At the PBE level, WTeCrMoO12 (P4) (remark: doubtful: it includes the strain energy of another functional's geometry) shows a formation enthalpy of -1.52 eV atom⁻¹.

At the LDA level, rhombohedral SrSc2TiO6 (R32, no. 155) (remark: doubtful: it includes the strain energy of another functional's geometry) shows a formation enthalpy of -3.46 eV atom⁻¹.